First-principles data

When TS2 (Ge–Si hydrolysis by H2O, SiGe model cluster GeH2(SiH3)-SiH3, aqueous phase) (4 further explicit waters, in pure water, direct path with no adduct; at this point: Ge-O breaks and H transfer) is calculated with ωB97M-V/SMD//B3LYP-D4, the IAO charge on the central Ge atom is 0.60 e and the IAO-derived partial atomic charge on the Si being displaced is -0.13 e.